DFT results

At the SevenNet-0 (machine-learned potential) level, CsPbF3 (I4/mcm) shows a formation energy of -2.52 eV/atom.
According to PET-OMAD-S+D3(BJ) (machine-learned potential), orthorhombic GaIn₂Sb₃ (Imm2) (remark: without LO-TO splitting) has a highest zone-center phonon frequency of 214 cm-1.
According to PBEsol, trigonal Co₄NiRh (P3m1) (at 4 GPa) has a lattice constant a of 2.503 Å, a lattice constant c of 12.05 Å, a density of 10.09 g/cm³, a mean distance to the nearest neighbour of 2.435 Å, a shortest distance from Rh to its first shell of neighbours of 2.503 Å and a longest distance from Rh to its first shell of neighbours of 2.579 Å.
At the PBEsol level, orthorhombic Au₃InO₂ (Pmma) shows a volume of 18.6 Å³/atom.